Simulation summary

* Ag2GeS2Te (space group Imm2), on the lattice of Ag2SnS2Te: DFT (LDA) calculated band gap 0.00 eV